Relaxed structures from a DFT study of interstitial Ru in Mg3CdTe4 (P-43m)

They can include metastable forms and reference structures, such as a clean host or a free molecule. Learned potentials proposed many of the starting structures, and made any amorphous part.

A periodic cell (Cd6Mg18RuTe24, atomic moments summing to 1.7 μB), relaxed in r2SCAN+rVV10 with forces of up to 0.13 eV/Å left:
49
Lattice="6.4584 -6.4584 6.4584 6.4584 -6.4584 -6.4584 6.4584 12.9167 0" pbc="T T T"
Cd 6.475 -6.466 -6.421
Te 8.081 -4.829 -4.784
Te 11.244 -1.613 -4.828
Te 11.168 4.829 -4.831
Mg 9.69 -6.465 -3.202
Mg 6.454 -3.201 -3.211
Mg 9.74 0.126 -3.21
Mg 6.401 3.202 -3.177
Mg 12.806 3.198 -3.193
Mg 9.714 6.501 -3.17
Ru 10.064 2.905 -2.879
Te 14.587 -1.673 -1.692
Te 8.114 -1.587 -1.678
Te 8.086 4.821 -1.688
Te 14.523 4.811 -1.657
Te 4.856 -4.801 -1.589
Te 11.284 -4.808 -1.628
Te 4.802 1.604 -1.577
Te 17.744 1.619 -1.604
Te 8.069 11.277 -1.621
Te 11.529 1.38 -1.401
Mg 16.163 -3.266 -0.062
Mg 9.751 3.191 -0.103
Mg 9.686 -9.66 -0.022
Cd 6.486 -6.472 0.024
Cd 12.896 -6.456 0.016
Mg 3.229 -3.215 0.018
Mg 9.661 -3.207 -0.033
Cd 6.498 -0.015 0.023
Mg 3.202 3.228 0.018
Cd 6.473 6.455 0.048
Cd 13.205 -0.264 0.288
Te 8.095 -4.798 1.646
Te 14.536 -4.734 1.638
Te 8.108 1.681 1.609
Te 11.247 4.836 1.61
Te 8.072 8.134 1.649
Te 11.263 -8.071 1.654
Te 11.232 -1.675 1.684
Te 4.83 -1.627 1.653
Te 14.605 1.697 1.7
Mg 9.654 0.029 3.221
Mg 6.427 3.235 3.193
Mg 12.871 3.261 3.221
Mg 9.688 6.496 3.211
Mg 9.661 -6.442 3.254
Mg 6.447 -3.227 3.257
Te 8.085 -1.615 4.841
Te 11.315 1.593 4.81

A periodic cell (Cd6Mg18RuTe24, charge -2), relaxed in r2SCAN+rVV10:
49
Lattice="6.4584 -6.4584 6.4584 6.4584 -6.4584 -6.4584 6.4584 12.9167 0" pbc="T T T"
Te 8.12 -4.856 -4.916
Te 11.311 4.723 -4.894
Te 11.143 -1.82 -4.722
Te 7.949 1.807 -4.638
Mg 9.622 0.037 -3.396
Mg 9.729 -6.448 -3.295
Mg 6.533 -3.236 -3.295
Mg 9.767 6.381 -3.276
Mg 12.948 3.199 -3.24
Mg 5.547 4.359 -2.079
Te 8.141 -8.099 -1.669
Te 4.898 -4.846 -1.695
Te 11.306 -4.838 -1.681
Te 14.587 -1.688 -1.668
Te 8.119 -1.639 -1.68
Te 4.866 1.555 -1.732
Te 11.308 1.573 -1.702
Te 8.137 11.215 -1.664
Te 8.285 4.848 -1.579
Ru 4.048 5.823 -0.612
Mg 3.272 3.219 -0.172
Mg 9.737 -9.737 -0.057
Mg 9.728 -3.225 -0.065
Cd 12.907 -0.073 -0.067
Cd 6.469 -0.008 -0.057
Cd 6.493 -6.478 -0.011
Mg 16.051 -3.4 0.03
Mg 3.298 -3.275 -0.031
Mg 9.747 3.144 -0.008
Cd 6.49 12.837 -0.013
Cd 12.959 -6.307 0.13
Cd 6.485 6.525 0.082
Te 11.288 -8.139 1.594
Te 8.132 -4.822 1.611
Te 4.865 -1.673 1.611
Te 11.361 -1.736 1.569
Te 8.145 1.53 1.603
Te 14.617 1.546 1.561
Te 11.383 4.752 1.62
Te 8.199 8.091 1.67
Mg 6.526 3.179 3.146
Mg 9.714 -6.502 3.194
Mg 6.529 -3.217 3.249
Mg 9.736 -0.183 3.209
Mg 12.997 3.097 3.213
Mg 9.749 6.36 3.207
Te 11.132 1.72 4.65
Te 11.337 8.027 4.781
Te 7.986 -1.552 4.896

A periodic cell (Cd12Mg36RuTe48, charge -1, atomic moments summing to 0.9 μB), relaxed in r2SCAN+rVV10:
97
Lattice="6.4584 12.9167 6.4584 6.4584 6.4584 -12.9167 -6.4584 12.9167 -6.4584" pbc="T T T"
Mg 0.088 16.177 -16.187
Mg 3.224 12.936 -16.133
Te 1.698 17.768 -14.569
Mg 3.251 9.701 -12.945
Cd 0.011 12.868 -12.854
Mg 3.265 16.158 -12.923
Cd 0.028 19.368 -12.932
Mg 3.258 22.621 -12.908
Te 4.863 11.292 -11.311
Te 1.667 14.559 -11.29
Te -1.608 17.732 -11.316
Te 4.855 17.756 -11.295
Te 1.657 21.005 -11.295
Te 4.843 24.237 -11.292
Mg 3.265 6.504 -9.709
Mg 0.042 9.681 -9.681
Mg 6.519 9.709 -9.715
Mg -3.232 12.905 -9.659
Mg 3.264 12.917 -9.71
Mg 0.022 16.158 -9.701
Mg 6.498 16.162 -9.698
Mg 3.249 19.375 -9.692
Mg 0.015 22.581 -9.676
Mg 6.455 22.61 -9.709
Mg 3.17 25.791 -9.659
Te 4.886 8.119 -8.118
Te 1.671 11.287 -8.097
Te 8.121 11.303 -8.092
Te -1.6 14.55 -8.103
Te 4.837 14.567 -8.121
Te 1.659 17.738 -8.094
Te 8.135 17.784 -8.149
Te 4.836 21.017 -8.1
Te 11.267 20.994 -8.102
Te 1.632 24.107 -8.068
Te 8.087 24.207 -8.099
Te 4.971 27.499 -8.123
Mg -3.208 9.702 -6.485
Mg 3.245 9.66 -6.476
Cd 0.039 12.934 -6.461
Cd 6.386 12.865 -6.472
Mg -3.197 16.148 -6.474
Mg 3.275 16.163 -6.451
Mg 9.716 16.173 -6.536
Cd 0.029 19.41 -6.474
Cd 6.496 19.388 -6.493
Cd -0.082 6.467 -6.385
Mg 3.233 22.58 -6.44
Te 8.145 14.531 -4.967
Te 1.652 8.08 -4.828
Te 4.811 11.246 -4.81
Te -1.594 11.28 -4.844
Te -4.794 14.542 -4.847
Te 1.678 14.556 -4.829
Te -1.607 17.747 -4.841
Te 11.278 17.721 -4.815
Te 4.895 17.752 -4.839
Te 1.647 21.002 -4.793
Te 8.12 21.035 -4.85
Te 4.821 24.173 -4.788
Mg -0.069 22.711 -3.359
Mg 0.009 3.213 -3.205
Mg 3.266 6.435 -3.24
Mg 0.04 9.699 -3.228
Mg -3.171 12.938 -3.248
Mg 3.259 12.92 -3.204
Mg 6.524 16.139 -3.219
Mg 0.037 16.159 -3.247
Mg -3.2 19.391 -3.243
Mg 3.259 19.351 -3.244
Ru 9.153 15.551 -2.637
Te 4.803 14.582 -1.652
Te -1.594 21.047 -1.697
Te 1.654 4.826 -1.636
Te -1.609 8.102 -1.646
Te 4.81 8.091 -1.634
Te 1.668 11.267 -1.625
Te -1.603 14.576 -1.644
Te 1.653 17.749 -1.637
Te 8.129 17.887 -1.61
Te 4.841 21.016 -1.649
Te 1.62 24.175 -1.639
Cd 7.574 13.989 -1.072
Cd 0.053 6.492 -0.003
Cd 0.053 12.937 -0.014
Mg 3.236 16.135 -0.006
Mg 9.624 16.118 0.033
Cd -0.006 19.401 -0.036
Mg 3.353 9.786 0.084
Te 5.026 11.473 1.431
Te 1.683 8.126 1.624
Te 1.676 21.008 1.594
Te 8.089 14.529 1.723
Te 1.657 14.556 1.652
Te 4.798 17.717 1.68
Mg 3.348 12.836 3.101
Cd 6.457 12.912 6.435

A periodic cell (Cd6Mg18RuTe24, charge +3, atomic moments summing to 0.9 μB), relaxed in r2SCAN+rVV10:
49
Lattice="6.4584 -6.4584 6.4584 6.4584 -6.4584 -6.4584 6.4584 12.9167 0" pbc="T T T"
Cd 12.652 6.17 -6.189
Te 8.084 -4.881 -5.103
Te 8.027 1.487 -4.798
Te 11.402 -1.557 -4.641
Te 11.134 4.615 -4.609
Mg 9.647 -6.437 -3.239
Mg 6.49 -3.349 -3.24
Mg 12.977 -3.239 -3.092
Mg 9.661 -0.033 -3.118
Mg 12.963 3.135 -3.104
Mg 9.596 6.396 -3.094
Te 8.131 -8.084 -1.592
Te 11.25 -4.874 -1.6
Te 8.05 -1.742 -1.594
Te 14.648 -1.602 -1.571
Te 4.53 1.585 -1.621
Te 7.985 4.688 -1.587
Te 11.306 8.039 -1.6
Te 11.273 1.581 -1.548
Mg 9.661 9.696 -0.066
Cd 12.898 -6.555 -0.038
Mg 16.085 -3.351 0.03
Cd 6.438 -0.06 0.003
Cd 12.973 -0.005 0.037
Mg 9.604 3.116 0.038
Mg 16.183 3.146 -0.031
Cd 6.512 6.457 0.041
Mg 9.686 -3.276 0.09
Cd 12.848 6.335 0.065
Mg 3.444 3.376 0.218
Te 11.377 -8.27 1.571
Te 11.29 -1.662 1.612
Te 4.687 -1.581 1.567
Te 11.218 4.727 1.629
Te 8.008 1.535 1.706
Te 14.605 1.627 1.687
Te 8.152 8.128 1.65
Te 8.053 -4.908 1.901
Mg 9.839 -6.678 3.072
Mg 6.322 -3.081 3.063
Mg 12.844 -3.288 3.174
Mg 9.739 -0.066 3.21
Mg 12.868 3.204 3.202
Mg 9.75 6.431 3.19
Te 8.017 -7.864 4.822
Te 5.117 -4.894 4.824
Ru 8.08 -4.882 4.827
Te 8.133 -1.952 4.839
Te 11.289 1.579 4.861

A periodic cell (Cd6Mg18RuTe24, charge +3, net moment 1 μB), relaxed in HSE06 with forces of up to 0.16 eV/Å left:
49
Lattice="6.4584 -6.4584 6.4584 6.4584 -6.4584 -6.4584 6.4584 12.9167 0" pbc="T T T"
Te 8.108 1.639 -4.809
Te 11.28 4.843 -4.735
Te 8.065 -4.564 -4.605
Te 11.306 -1.887 -4.607
Mg 9.677 -6.484 -3.223
Mg 5.977 -3.207 -3.24
Mg 9.7 0.034 -3.221
Mg 12.915 3.23 -3.2
Mg 9.587 6.443 -3.221
Ru 9.691 -3.233 -3.095
Te 11.414 -4.702 -1.811
Te 7.969 -1.758 -1.816
Te 8.065 -8.05 -1.66
Te 4.791 1.611 -1.661
Te 11.315 1.592 -1.653
Te 11.313 -11.179 -1.625
Te 1.649 -1.64 -1.623
Te 14.705 -1.571 -1.557
Te 8.07 4.721 -1.633
Te 11.133 8.029 -1.558
Cd 6.762 6.707 -0.249
Mg 3.231 3.227 -0.065
Mg 9.689 -3.23 -0.016
Cd 12.943 0.001 -0.004
Mg 9.798 3.241 -0.041
Mg 16.035 3.219 -0.042
Cd 12.895 6.451 -0.008
Mg 16.205 -3.223 0.066
Mg 9.629 9.678 0.065
Cd 13.108 -6.653 0.194
Cd 6.27 0.193 0.196
Te 11.094 -7.98 1.537
Te 8.278 1.528 1.542
Te 8.055 -4.773 1.56
Te 11.316 -1.683 1.563
Te 14.524 1.635 1.638
Te 11.307 4.826 1.639
Te 4.803 -1.638 1.65
Te 8.096 8.075 1.726
Mg 9.561 -6.382 3.212
Mg 12.873 -3.255 3.205
Mg 6.499 -3.201 3.204
Mg 9.81 -0.073 3.215
Mg 6.934 3.216 3.219
Mg 12.913 3.227 3.222
Mg 9.792 6.48 3.242
Te 8.127 -1.614 4.799
Te 11.271 1.634 4.843
Cd 12.625 6.204 6.209

A periodic cell (Cd6Mg18RuTe24, charge +2), relaxed in HSE06:
49
Lattice="6.4584 -6.4584 6.4584 6.4584 -6.4584 -6.4584 6.4584 12.9167 0" pbc="T T T"
Te 8.341 -4.82 -4.836
Te 8.047 1.638 -4.804
Te 11.373 4.9 -4.79
Mg 6.478 -3.245 -3.284
Mg 9.707 -0.044 -3.305
Mg 6.433 3.241 -3.153
Mg 12.869 3.179 -3.195
Mg 9.742 6.512 -3.207
Mg 9.485 -6.59 -3.048
Mg 13.083 -3.056 -3.047
Te 11.262 -4.802 -1.903
Te 8.177 -1.724 -1.723
Te 8.122 4.835 -1.674
Te 11.336 -11.202 -1.602
Te 4.868 -4.763 -1.589
Te 11.214 1.569 -1.613
Te 14.651 -1.526 -1.483
Te 14.438 4.729 -1.488
Te 4.798 1.657 -1.373
Cd 6.584 -0.172 -0.163
Mg 3.082 3.411 -0.117
Cd 12.874 -6.387 -0.042
Mg 9.704 -3.277 -0.019
Mg 3.186 -3.181 -0.004
Mg 9.598 3.21 -0.016
Cd 6.512 6.423 -0.038
Mg 9.7 -9.693 0.093
Mg 16.202 -3.202 0.11
Cd 12.884 0.028 0.087
Cd 12.834 6.442 0.1
Te 4.743 -1.361 1.629
Ru 4.803 1.655 1.619
Te 7.805 1.657 1.628
Te 4.875 4.58 1.623
Te 8.082 8.089 1.646
Te 11.3 -8.009 1.66
Te 8.083 -4.802 1.652
Te 11.231 -1.667 1.662
Te 14.537 1.642 1.698
Te 11.184 4.77 1.672
Mg 6.401 -3.149 3.161
Mg 9.623 0.049 3.182
Mg 9.663 -6.426 3.305
Mg 12.84 3.187 3.259
Mg 9.726 6.518 3.271
Te 7.986 -1.531 4.738
Te 14.528 4.803 4.785
Te 11.218 1.582 4.881
Cd 6.531 -6.45 6.408

A periodic cell (Cd6Mg18RuTe24, charge +1, net moment 3 μB), relaxed in HSE06:
49
Lattice="6.4584 -6.4584 6.4584 6.4584 -6.4584 -6.4584 6.4584 12.9167 0" pbc="T T T"
Te 8.032 -4.857 -4.859
Te 8.093 1.654 -4.809
Te 11.27 4.82 -4.796
Ru 9.719 -3.263 -3.256
Mg 9.682 -6.448 -3.226
Mg 6.424 -3.237 -3.227
Mg 12.918 -3.223 -3.226
Mg 9.7 0.027 -3.23
Mg 12.912 3.233 -3.209
Mg 9.682 6.478 -3.224
Te 11.27 -11.257 -1.639
Te 8.096 -8.08 -1.641
Te 11.333 -4.867 -1.59
Te 1.658 -1.652 -1.643
Te 8.071 -1.611 -1.633
Te 14.55 -1.639 -1.637
Te 4.811 1.645 -1.637
Te 11.284 1.63 -1.626
Te 8.112 4.797 -1.647
Te 11.281 8.091 -1.621
Cd 6.59 6.575 -0.124
Mg 9.691 -3.233 0
Mg 16.14 -3.215 0.006
Cd 12.929 0.001 -0.005
Mg 3.232 3.226 0.018
Mg 9.709 3.23 0.012
Mg 16.12 3.233 0.002
Cd 12.915 6.448 -0.004
Mg 9.691 9.677 0.014
Cd 13.035 -6.581 0.113
Cd 6.371 0.087 0.091
Te 11.254 -8.093 1.645
Te 8.088 -4.817 1.616
Te 4.815 -1.638 1.649
Te 11.278 -1.629 1.614
Te 8.103 1.644 1.645
Te 14.547 1.632 1.635
Te 11.289 4.83 1.641
Te 4.865 4.877 1.598
Te 8.098 8.103 1.666
Mg 9.668 -6.435 3.224
Mg 6.469 -3.236 3.222
Mg 12.892 -3.212 3.224
Mg 9.699 -0.007 3.22
Mg 12.915 3.226 3.22
Mg 9.693 6.447 3.236
Te 8.117 -1.652 4.813
Te 11.262 1.646 4.821
Cd 12.798 6.333 6.334

A periodic cell (Cd6Mg18RuTe24, net moment 2 μB), relaxed in HSE06:
49
Lattice="6.4584 -6.4584 6.4584 6.4584 -6.4584 -6.4584 6.4584 12.9167 0" pbc="T T T"
Te 8.118 1.604 -4.851
Te 8.135 -4.798 -4.798
Te 11.312 4.843 -4.834
Mg 9.687 -0.061 -3.253
Mg 12.905 3.199 -3.25
Mg 9.595 -6.509 -3.154
Mg 6.456 -3.198 -3.229
Mg 9.701 6.455 -3.229
Te 11.247 -4.811 -1.686
Te 11.279 1.592 -1.662
Te 4.796 1.66 -1.685
Te 4.81 -4.795 -1.636
Te 8.049 -1.594 -1.609
Te 14.589 -1.639 -1.616
Te 8.119 4.793 -1.648
Te 14.487 4.781 -1.588
Cd 12.899 -6.435 -0.05
Mg 3.222 -3.187 0.005
Mg 9.668 -3.209 -0.024
Mg 16.189 -3.242 0.006
Cd 0.042 0.037 0
Cd 12.93 -0.006 -0.013
Cd 6.443 0.087 -0.005
Mg 3.21 3.227 -0.045
Mg 9.712 3.205 -0.013
Mg 16.149 3.215 0.008
Cd 6.484 6.383 0.022
Cd 12.873 6.476 0.01
Te 11.283 -8.077 1.611
Te 8.064 -4.798 1.615
Te 11.304 -1.652 1.613
Te 14.553 1.622 1.639
Te 4.837 4.718 1.644
Te 11.279 4.809 1.644
Te 8.105 8.077 1.624
Te 4.779 -1.549 1.65
Te 8.136 1.633 1.661
Ru 4.706 1.601 1.755
Mg 9.665 -6.45 3.188
Mg 6.437 -3.175 3.2
Mg 12.95 -3.248 3.196
Mg 9.733 -0.023 3.233
Mg 12.92 3.214 3.24
Mg 9.705 6.463 3.238
Mg 6.519 3.209 3.26
Te 8.091 -8.076 4.807
Te 4.844 -4.804 4.818
Te 8.088 -1.62 4.805
Te 11.323 1.594 4.851

A periodic cell (Cd6Mg18RuTe24, charge -1, net moment 1 μB), relaxed in HSE06:
49
Lattice="6.4584 -6.4584 6.4584 6.4584 -6.4584 -6.4584 6.4584 12.9167 0" pbc="T T T"
Te 8.151 1.597 -4.869
Te 11.326 4.754 -4.887
Te 7.997 -4.831 -4.843
Ru 10.276 -3.821 -3.841
Mg 9.787 -6.506 -3.295
Mg 12.958 3.174 -3.267
Mg 9.757 6.423 -3.3
Mg 6.515 -3.18 -3.189
Mg 9.662 -0.077 -3.196
Te 4.925 1.529 -1.761
Te 8.13 -8.124 -1.699
Te 14.564 -1.681 -1.675
Te 11.326 1.596 -1.673
Te 8.177 4.751 -1.726
Te 11.315 8.045 -1.68
Te 8.052 -1.588 -1.607
Te 11.287 -4.9 -1.519
Mg 9.728 -9.714 -0.066
Cd 6.518 -6.485 -0.054
Mg 16.176 -3.291 -0.068
Mg 9.648 -3.188 -0.092
Mg 3.354 3.101 -0.087
Cd 6.603 6.395 -0.088
Cd 13.053 -6.569 -0.034
Mg 3.287 -3.271 -0.039
Cd 12.947 -0.042 -0.037
Mg 9.731 3.17 -0.026
Cd 5.405 1.064 1.066
Te 4.811 4.921 1.55
Te 11.321 -8.141 1.571
Te 8.127 -4.856 1.586
Te 4.884 -1.739 1.586
Te 11.309 -1.663 1.587
Te 8.185 1.63 1.646
Te 14.602 1.597 1.58
Te 11.335 4.793 1.583
Te 8.15 8.047 1.597
Mg 9.735 -6.49 3.147
Mg 6.495 -3.282 3.192
Mg 12.94 -3.277 3.15
Mg 9.721 -0.047 3.198
Mg 6.429 3.173 3.197
Mg 12.948 3.175 3.172
Mg 9.722 6.393 3.195
Te 14.615 4.757 4.747
Te 8.172 -1.733 4.779
Te 11.355 1.571 4.793
Te 11.321 8.025 4.789
Cd 12.97 6.354 6.373

A periodic cell (Cd6Mg18RuTe24, charge -2), relaxed in HSE06:
49
Lattice="6.4584 -6.4584 6.4584 6.4584 -6.4584 -6.4584 6.4584 12.9167 0" pbc="T T T"
Cd 12.784 6.449 -6.357
Te 8.057 -4.797 -4.822
Te 8.012 1.596 -4.763
Te 11.147 4.854 -4.729
Mg 12.775 -3.161 -3.274
Mg 9.738 -0.061 -3.28
Mg 9.629 -6.454 -3.239
Mg 6.465 -3.206 -3.198
Mg 6.428 3.229 -3.156
Mg 12.828 3.254 -3.171
Mg 9.534 6.539 -3.125
Ru 8.984 9.108 -2.589
Te 4.893 -4.785 -1.627
Te 11.231 -4.831 -1.617
Te 14.45 -1.669 -1.586
Te 8.08 -1.584 -1.614
Te 1.604 -1.475 -1.555
Te 11.201 1.623 -1.585
Te 17.692 1.637 -1.608
Te 4.771 1.654 -1.583
Te 8.036 4.739 -1.552
Te 14.48 4.884 -1.612
Cd 7.462 7.566 -1.034
Cd 12.845 -6.478 0.042
Mg 9.627 -3.23 0.004
Cd 6.396 -0.002 0.032
Cd 12.816 -0.039 0.049
Mg 16.065 3.242 -0.027
Mg 9.575 9.628 -0.003
Mg 16.05 -3.23 0.074
Mg 9.63 3.212 0.076
Mg 3.27 3.307 0.122
Cd 12.798 6.435 0.08
Te 14.467 1.68 1.535
Te 4.914 4.958 1.538
Te 8.043 -4.81 1.645
Te 4.76 -1.655 1.637
Te 11.186 -8.12 1.692
Te 11.195 -1.667 1.703
Te 8.008 1.612 1.697
Te 11.226 4.799 1.732
Te 8.019 8.11 1.789
Mg 6.397 -3.233 3.244
Mg 9.631 -6.417 3.274
Mg 9.6 -0.008 3.304
Mg 9.597 6.446 3.29
Mg 12.895 3.206 3.364
Te 8.023 -1.68 4.887
Te 11.098 1.644 4.884

A periodic cell (Cd6Mg18RuTe24, charge +4), relaxed in HSE06:
49
Lattice="6.4584 -6.4584 6.4584 6.4584 -6.4584 -6.4584 6.4584 12.9167 0" pbc="T T T"
Te 8.211 -4.683 -4.728
Te 11.157 -1.761 -4.729
Te 11.268 4.818 -4.744
Ru 9.698 -3.236 -3.258
Mg 9.67 -6.697 -3.233
Mg 6.151 -3.279 -3.234
Mg 9.704 0.254 -3.231
Mg 12.914 3.232 -3.204
Mg 9.63 6.447 -3.223
Te 11.191 -4.692 -1.808
Te 8.191 -1.772 -1.83
Te 4.852 1.576 -1.722
Te 11.287 -11.219 -1.614
Te 14.619 -1.568 -1.589
Te 11.325 1.654 -1.593
Te 8.095 4.758 -1.621
Te 14.513 4.807 -1.6
Te 11.215 8.021 -1.583
Te 8.126 11.24 -1.619
Mg 3.235 3.228 -0.274
Cd 6.824 6.807 -0.322
Mg 16.174 -3.18 0.023
Cd 12.953 0.024 0.009
Mg 16.052 3.167 -0.001
Mg 9.781 3.292 0.003
Cd 12.887 6.428 0.011
Mg 9.661 9.638 0.024
Mg 9.685 -3.223 0.183
Cd 13.223 -6.801 0.348
Cd 6.157 0.337 0.351
Te 11.161 -8.085 1.598
Te 8.065 -4.851 1.618
Te 14.512 -4.743 1.609
Te 4.857 -1.713 1.615
Te 11.309 -1.6 1.62
Te 8.211 1.632 1.603
Te 14.528 1.62 1.673
Te 11.304 4.841 1.676
Te 8.107 8.102 1.718
Mg 9.601 -6.464 3.225
Mg 6.486 -3.282 3.225
Mg 12.885 -3.175 3.223
Mg 9.772 0.011 3.228
Mg 12.913 3.226 3.219
Mg 6.753 3.281 3.223
Mg 9.747 6.475 3.239
Te 8.071 -1.582 4.737
Te 11.254 1.669 4.849
Cd 12.565 6.103 6.135

A periodic cell (Cd6Mg18RuTe24, charge +1, net moment 1 μB), relaxed in HSE06:
49
Lattice="6.4584 -6.4584 6.4584 6.4584 -6.4584 -6.4584 6.4584 12.9167 0" pbc="T T T"
Te 8.002 -4.771 -4.819
Te 8.078 1.549 -4.823
Te 11.289 4.84 -4.816
Mg 9.712 -0.137 -3.29
Mg 12.894 3.181 -3.258
Mg 9.428 -6.477 -3.182
Mg 6.334 -3.156 -3.244
Mg 9.702 6.478 -3.214
Mg 6.488 3.127 -3.132
Te 11.251 -4.804 -1.911
Te 11.268 -11.175 -1.665
Te 8.071 -1.662 -1.66
Te 11.32 1.497 -1.696
Te 4.783 -4.761 -1.589
Te 14.648 -1.655 -1.6
Te 8.167 4.754 -1.647
Te 14.43 4.795 -1.573
Te 4.79 1.632 -1.378
Cd 12.86 -6.404 -0.104
Mg 9.707 -3.245 -0.082
Mg 9.845 3.209 -0.072
Mg 9.654 -9.652 0.031
Mg 3.172 -3.13 -0.001
Cd 12.963 -0.062 0.015
Cd 6.7 0.04 0.049
Cd 19.305 0.039 -0.045
Mg 3.022 3.291 -0.041
Cd 6.546 6.322 0.019
Cd 6.426 -6.392 0.057
Mg 16.182 -3.286 0.056
Te 11.215 -7.956 1.616
Te 8.087 -4.733 1.642
Te 11.363 -1.776 1.621
Te 4.731 -1.35 1.608
Ru 4.699 1.624 1.604
Te 14.544 1.621 1.645
Te 4.867 4.541 1.623
Te 8.11 8.074 1.621
Te 8.325 1.624 1.652
Te 11.301 4.824 1.658
Mg 6.381 -3.093 3.151
Mg 9.859 -0.083 3.234
Mg 6.695 3.19 3.22
Mg 9.719 6.481 3.241
Mg 9.634 -6.382 3.309
Mg 12.895 3.185 3.253
Te 8.048 -1.558 4.741
Te 14.486 4.86 4.811
Te 11.346 1.546 4.913

A periodic cell (Cd6Mg18RuTe24, charge +3, net moment 3 μB), relaxed in HSE06 with forces of up to 0.16 eV/Å left:
49
Lattice="6.4584 -6.4584 6.4584 6.4584 -6.4584 -6.4584 6.4584 12.9167 0" pbc="T T T"
Te 8.097 1.639 -4.809
Te 11.248 4.823 -4.754
Te 8.167 -4.52 -4.532
Mg 9.677 -6.556 -3.211
Mg 5.992 -3.224 -3.234
Ru 9.976 -3.2 -3.217
Mg 9.723 0.09 -3.227
Mg 12.89 3.217 -3.212
Mg 9.594 6.451 -3.231
Te 8.129 -1.885 -1.917
Te 11.391 -4.838 -1.676
Te 4.819 1.609 -1.674
Te 14.491 4.848 -1.652
Te 11.274 -11.194 -1.63
Te 1.651 -1.634 -1.631
Te 14.637 -1.606 -1.592
Te 11.305 1.613 -1.612
Te 8.088 4.754 -1.63
Te 11.139 8.027 -1.561
Cd 6.684 6.65 -0.188
Mg 3.273 3.242 -0.076
Mg 9.709 -3.249 0.048
Mg 16.17 -3.237 0.03
Cd 12.95 -0.008 -0.006
Mg 16.029 3.225 -0.032
Mg 9.765 3.259 -0.007
Cd 12.876 6.448 -0.002
Mg 9.623 9.677 0.047
Cd 13.092 -6.642 0.177
Cd 6.243 0.25 0.255
Te 11.11 -8.003 1.554
Te 8.044 -4.792 1.576
Te 4.825 -1.664 1.64
Te 11.31 -1.658 1.594
Te 8.226 1.582 1.609
Te 14.522 1.634 1.634
Te 4.945 4.823 1.645
Te 11.296 4.837 1.658
Te 8.087 8.097 1.704
Mg 9.575 -6.393 3.208
Mg 6.495 -3.229 3.229
Mg 12.904 -3.223 3.214
Mg 9.784 -0.05 3.241
Mg 6.729 3.231 3.23
Mg 12.915 3.227 3.213
Mg 9.732 6.474 3.234
Te 8.126 -1.638 4.81
Te 11.281 1.648 4.831
Cd 12.562 6.149 6.156

A periodic cell (Cd6Mg18RuTe24, charge +4), relaxed in DD-RSH-CAM:
49
Lattice="6.4584 -6.4584 6.4584 6.4584 -6.4584 -6.4584 6.4584 12.9167 0" pbc="T T T"
Te 8.22 -4.678 -4.722
Te 11.149 -1.768 -4.723
Te 11.264 4.813 -4.741
Ru 9.696 -3.234 -3.259
Mg 9.67 -6.709 -3.233
Mg 6.145 -3.279 -3.233
Mg 9.703 0.264 -3.229
Mg 12.914 3.232 -3.205
Mg 9.631 6.444 -3.224
Te 11.181 -4.684 -1.815
Te 8.199 -1.778 -1.833
Te 4.85 1.579 -1.728
Te 11.282 -11.216 -1.617
Te 14.625 -1.571 -1.591
Te 11.322 1.661 -1.595
Te 8.099 4.754 -1.625
Te 14.516 4.801 -1.602
Te 11.208 8.024 -1.586
Te 8.13 11.236 -1.623
Mg 3.235 3.228 -0.285
Cd 6.821 6.804 -0.32
Mg 16.174 -3.182 0.023
Cd 12.954 0.025 0.01
Mg 16.053 3.167 0
Mg 9.78 3.293 0.004
Cd 12.886 6.428 0.012
Mg 9.66 9.639 0.024
Mg 9.684 -3.223 0.196
Cd 13.217 -6.796 0.341
Cd 6.164 0.331 0.343
Te 11.158 -8.089 1.6
Te 8.066 -4.849 1.627
Te 14.514 -4.738 1.61
Te 4.856 -1.718 1.615
Te 11.307 -1.602 1.628
Te 8.215 1.635 1.605
Te 14.533 1.624 1.679
Te 11.299 4.837 1.682
Te 8.11 8.107 1.721
Mg 9.602 -6.467 3.225
Mg 6.483 -3.282 3.226
Mg 12.888 -3.175 3.223
Mg 9.771 0.014 3.229
Mg 12.913 3.226 3.218
Mg 6.761 3.281 3.224
Mg 9.745 6.477 3.238
Te 8.073 -1.584 4.73
Te 11.25 1.674 4.845
Cd 12.568 6.106 6.137

A periodic cell (Cd6Mg18RuTe24, charge +2), relaxed in DD-RSH-CAM:
49
Lattice="6.4584 -6.4584 6.4584 6.4584 -6.4584 -6.4584 6.4584 12.9167 0" pbc="T T T"
Te 8.334 -4.817 -4.834
Te 8.052 1.642 -4.8
Te 11.367 4.894 -4.785
Mg 6.474 -3.245 -3.283
Mg 9.707 -0.04 -3.304
Mg 6.434 3.241 -3.155
Mg 12.868 3.179 -3.195
Mg 9.74 6.51 -3.206
Mg 9.482 -6.593 -3.046
Mg 13.086 -3.052 -3.046
Te 11.261 -4.8 -1.896
Te 8.187 -1.733 -1.734
Te 8.124 4.83 -1.676
Te 11.329 -11.199 -1.607
Te 4.862 -4.76 -1.593
Te 11.211 1.573 -1.617
Te 14.656 -1.529 -1.485
Te 14.441 4.722 -1.491
Te 4.797 1.661 -1.38
Cd 6.591 -0.177 -0.17
Mg 3.078 3.413 -0.121
Cd 12.876 -6.389 -0.038
Mg 9.703 -3.276 -0.017
Mg 3.186 -3.181 -0.004
Mg 9.6 3.211 -0.015
Cd 6.512 6.427 -0.039
Mg 9.7 -9.694 0.094
Mg 16.203 -3.203 0.11
Cd 12.884 0.029 0.087
Cd 12.833 6.441 0.1
Te 4.743 -1.367 1.631
Ru 4.8 1.658 1.623
Te 7.812 1.658 1.629
Te 4.87 4.586 1.624
Te 8.087 8.095 1.65
Te 11.296 -8.014 1.664
Te 8.088 -4.799 1.656
Te 11.229 -1.672 1.665
Te 14.541 1.646 1.703
Te 11.181 4.766 1.676
Mg 6.4 -3.152 3.161
Mg 9.626 0.05 3.182
Mg 9.664 -6.426 3.304
Mg 12.842 3.188 3.26
Mg 9.725 6.518 3.269
Te 7.988 -1.532 4.731
Te 14.533 4.8 4.783
Te 11.215 1.588 4.876
Cd 6.526 -6.452 6.407
